First-principles data

compound; case; method; remark; result
polar orthorhombic (Pca21) HfO2 with Gd on 6.25% of the cation sites and compensating vacancies on 1.56% of the O sites; (111) film at -3% biaxial strain, one quasi-random Hf30Gd2O63 cell, uniform polarization reversal through the tetragonal structure; DFT (r2SCAN); "the same calculation in r2SCAN+rVV10 missed its lab check; real films switch at far lower fields"; "forward-switching intrinsic E_c, from the steepest gradient of the energy–polarization path 8.6 MV/cm; backward-switching intrinsic E_c, from the steepest gradient of the energy–polarization path 6.5 MV/cm"
amorphous In-Zn-O with In:Zn = 1:5; "O atom (bonded to 4 Zn; 3.74 Å from the defect) at interstitial H (charge -1; as a hydroxyl; nearest metals Zn at 2.5 Å, Zn at 2.6 Å, Zn at 2.6 Å, Zn at 2.7 Å and In at 2.7 Å)"; LAK on r2SCAN geometries; "such values missed their lab check; a learned potential made the glass; it may ionize in a larger cell; metals trap two of the electrons, and in HSE06 such forms are almost never as stable as charge +1; includes a lasting rearrangement of the glass"; C_Q (e²qQ/h) of ¹⁷O -2.07 MHz